Calculated properties

We ran PBEsol on HSE06 geometries on Tc(Ge) in tetragonal germanium(IV) oxide (charge +1, spin 1, about C2h symmetry, nucleus: Tc with 6 O at 1.91 to 1.94 Å, part of the defect and with the most spin) (remark: transition-metal guests' couplings missed their lab check; the ground state is unsure; the orbital term is left out, and may be large) and found that its ⁹⁹Tc Fermi contact coupling is -177 MHz and its ⁹⁹Tc dipolar hyperfine constant b (A∥ = a + 2b) is 53.6 MHz.
When the dissociation of gaseous Cr(CO)5(N2) into Cr(CO)4(N2) and CO is calculated with r2SCAN-D4//ωB97X-D3(BJ) (remark: not checked against measurements), the bond strength (BDE, 0 K) is 1.82 eV.
When a single Ag atom adsorbed on W(110) at a biaxial strain of −3% is calculated with r2SCAN+rVV10, the distance to the closest W atom at the transition state for the easiest surface hop is 2.70 Å, the height above the topmost atom of the clean surface at the saddle point of the lowest-barrier hop is 2.34 Å, the q_Bader(TS), lowest-barrier hop is -0.11 e and the size of the adatom's Hirshfeld spin moment at the activated state of the easiest hop is 0.00 μ_B.
We ran PBE0-D3(BJ)//ωB97X-D3(BJ) on an intermediate of the gas-phase ligand exchange Ti(N(CH3)2)4 + SiH2Cl2 → TiH(N(CH3)2)3 + SiHCl2N(CH3)2 (singlet, with both the old and the new bonds) (remark: not checked against measurements) and found that its H(298 K) − ΣH(free reactants, 298 K) is -18.5 kJ/mol.
We ran HSE06 on r2SCAN geometries on an O atom (bonded to 3 In and 1 Zn; 2.73 Å from the defect) at interstitial H (charge -1; as H on metal; nearest metals In at 1.8 Å, In at 2.3 Å, In at 2.7 Å, In at 3.0 Å and Ga at 3.2 Å) in amorphous In-Ga-Zn oxide (In:Ga:Zn = 3:1:1) (remark: such values missed their lab check; a learned potential made the glass; usually not the lowest form at this charge) and found that its NQCC C_Q for ¹⁷O is 3.06 MHz.
When the reaction Ru(Me-amd)(CO)* → Ru(CO)* + Me-amd* on Ru(10-15) precovered with 11.8 O per nm² (1.35 nm² cell, Me-amd: N,N'-dimethylacetamidinate) is calculated with harmonic transition-state theory on RPBE//rev-vdW-DF2 (remark: the layer rearranges into a higher form than its reference, and a lower one may exist; the saddle has no imaginary mode on a rigid slab; the search may have missed a lower arrangement of the layer; DFT didn't follow the whole path), the log10 of the backward rate constant in site⁻¹ s⁻¹ at 300 °C and unit coverages is -9.6.
When a Ga atom (with a share of the trapped electrons; neighbours O at 1.86, 1.89 and 1.95 Å; nearest metal Ga at 2.58 Å; 1.44 Å from the defect) at an O vacancy with one H 2.1 Å away (charge -1; as H on metal; the missing O was bonded to 2 Ga and 1 Zn; the metals nearest to the vacant site are Ga at 1.4 Å, Ga at 1.4 Å, Zn at 1.9 Å, Ga at 3.8 Å and In at 3.8 Å) in low-density a-InGaZnO4 (ρ = 5.24 g/cm³) is calculated with DFT (r2SCAN) (remark: such values missed their lab check; a learned potential made the glass; metals trap two of the electrons, and in HSE06 such forms are almost never as stable as charge +1), the C_Q(⁷¹Ga) is -16.3 MHz and the quadrupole asymmetry parameter η is 0.62.
We ran r2SCAN-D4/SMD//B3LYP-D4 with no outer waters on the aqueous conversion of [Pt(C2H7NO)2]²⁺ (square planar, singlet, ligand bound by 2 alcohol OH and 2 amine N, protonated at coordinated alcohol O ×2) to [Pt(C2H7NO)2(H2O)2]²⁺ (square planar, singlet, ligand bound by 2 amine N, protonated at alcohol O ×2) (balanced by liquid water; ligand, in any protonation state: ethanolamine) (remark: not checked against measurements) and found that its standard Gibbs energy difference (products − reactants) at 25 °C is 14.8 kJ/mol.
We ran DFT (LDA) on a bilayer of GaSe-type In2SSe (S-In-In-Se from the bottom) sliding from AbbA BaaB to AbbA CbbC stacking (sites lettered from the bottom, anions in capitals) (remark: not checked against measurements) and found that its peak interlayer shear stress (out of AbbA CbbC stacking) is 409 MPa.
When an O atom (bonded to 1 In, 1 Ga and 1 Zn; 2.94 Å from the defect) at an O vacancy (charge +2; the missing O was bonded to 2 In and 1 Zn; nearest metals Zn at 1.9 Å, In at 1.9 Å, In at 2.3 Å, In at 3.1 Å and In at 3.2 Å) in amorphous In-Ga-Zn-O (In:Ga:Zn = 4:1:1) is calculated with DFT (r2SCAN) (remark: such values missed their lab check; a learned potential made the glass), the NQCC C_Q for ¹⁷O is 5.91 MHz and the quadrupole asymmetry parameter η is 0.04.
We ran PBEsol on r2SCAN+rVV10 geometries on Ruddlesden-Popper Sr4Sn3O10 (stress-free, space group P21/c, the ideal Ruddlesden-Popper cell's axes a ≤ b) (remark: not checked against measurements; the Ruddlesden-Popper cell can't hold tilts that may lower it) and found that its mean Z*aa(O) is -2.27 e, its avg. O Born effective charge (BEC, bb component) is -2.27 e and its average Born effective charge of O along the c axis is -2.23 e.
We ran LAK ΔSCF on r2SCAN geometries on an O atom (of a hydroxyl; neighbours Zn at 2.05 Å (which has 4 O), In at 2.21 Å (5 O), In at 2.26 Å (4 O); H at 0.975 Å; 0.97 Å from the defect) at interstitial H (charge -1; as a hydroxyl; nearest metals Zn at 2.5 Å, Zn at 2.6 Å, Zn at 2.6 Å, In at 2.7 Å and In at 2.8 Å) in In-Zn-O in the amorphous phase (In:Zn at. ratio 2:1) (remark: a learned potential made the glass; it may ionize in a larger cell; metals trap two of the electrons, and in HSE06 such forms are almost never as stable as charge +1; without the cell's charged background, about 0.2 eV higher per unit of positive charge) and found that its ΔBE(O 1s) relative to the O mean in the defect-free film is 1.82 eV.
We ran transition-state theory with Eckart tunneling on r2SCAN-D4//ωB97X-D3(BJ) on the ligand-exchange pathway from SnCl2 + SiH2I2 to SnClI + SiH2ClI in the gas phase (remark: not checked against measurements) and found that its log₁₀ of the rate coefficient in cm³ molecule⁻¹ s⁻¹ at 100 °C in the high-pressure limit is -19.8, its log₁₀ of the rate coefficient in cm³ molecule⁻¹ s⁻¹ at 200 °C in the high-pressure limit is -18.9, its log₁₀ of the rate coefficient in cm³ molecule⁻¹ s⁻¹ at 300 °C in the high-pressure limit is -18.2 and its log₁₀ of the rate coefficient in cm³ molecule⁻¹ s⁻¹ at 400 °C in the high-pressure limit is -17.7.
We ran DFT (r2SCAN) on a free-standing 1.83 nm thick (112) film of Al3Ti [I4/mmm] (D022 structure, 8 atomic layers) (remark: magnetic here, unlike the bulk, perhaps spuriously; functionals differ widely on its moments) and found that its largest local magnetic moment on any atom is 0.50 μ_B, its algebraically smallest magnetic moment on any atom (largest moment defined as positive) is -0.03 μ_B and its signed sum of atomic magnetic moments in the 32-atom cell is 0.88 μ_B.
When the aqueous cleavage of the Zn-O bond of Zn(OH)(H2O)2-OIn(OH)2(H2O) (a cluster model of an oxide of In, Ga, Zn or Sn, such as IGZO or ITO) by H2O2 (keeping its O-O bond) (3 further explicit waters, etchant at 1 mol/L, a path on which the metal first binds the new group) is calculated with ωB97M-V/SMD//B3LYP-D4 (remark: this method missed its lab check; the change with temperature is unreliable; the metal has fewer neighbors than in many solids, so may react far more easily than its film; the metal may hold too few waters; ωB97M-V's barriers on metals are below measured ones; forms with a further bridge, which can be much lower, were left out), the ΔG‡ at 80 °C (maximum rise in G from the reactants or any prior minimum) is 34.1 kJ/mol and the decadic logarithm of the Eyring–Polanyi rate per bond in s⁻¹ at 80 °C with etchant at 1 mol dm⁻³ is 7.8.
We ran harmonic transition-state theory on rev-vdW-DF2 on the reaction SiH3CH3* → CH3* + SiH3* on Si-terminated PtSi(011) (axes b < a < c) precovered with 4.4 PF3 per nm² (1.58 nm² cell) (remark: this method missed its lab check on clean surfaces' barriers; counts from the reactant's rearranged layer; the search may have missed a lower arrangement of the layer) and found that its log10 of the reactive sticking probability at 300 °C, assuming no blocking by the layer is -12.6.